rhombohedral Ag2IrMg4 in R-3m, no. 166, 193Ir Mössbauer spectrum / r2SCAN meta-GGA / isomer shift at Ir nuclei with respect to a metallic Ir absorber -0.01 mm/s
trigonal FeIrMgO6 in P-31c, no. 163, 193Ir Mössbauer spectrum / r2SCAN meta-GGA / isomer shift at Ir nuclei with respect to a metallic Ir absorber 1.38 mm/s
tetragonal In5IrSc in P4/mmm, no. 123, 193Ir Mössbauer spectrum / r2SCAN meta-GGA / isomer shift at Ir nuclei with respect to a metallic Ir absorber -0.83 mm/s
Sr2Rh4IrSn3 in P-4m2, 193Ir Mössbauer spectrum / r2SCAN meta-GGA / isomer shift at Ir nuclei with respect to a metallic Ir absorber 0.72 mm/s
Hf3IrZn2 in P-3m1, 193Ir Mössbauer spectrum / r2SCAN meta-GGA / isomer shift at Ir nuclei with respect to a metallic Ir absorber 1.68 mm/s
orthorhombic Ca2CoIr2 in Immm, no. 71, 193Ir Mössbauer spectrum / r2SCAN meta-GGA / isomer shift at Ir nuclei with respect to a metallic Ir absorber 2.17 mm/s
orthorhombic Ir2NiSc3 in Cmmm, no. 65, 193Ir Mössbauer spectrum / r2SCAN meta-GGA / isomer shift at Ir nuclei with respect to a metallic Ir absorber 1.57 mm/s
tetragonal BiIrO6Rh in P42nm, no. 102, 193Ir Mössbauer spectrum / r2SCAN meta-GGA / isomer shift at Ir nuclei with respect to a metallic Ir absorber -0.62 mm/s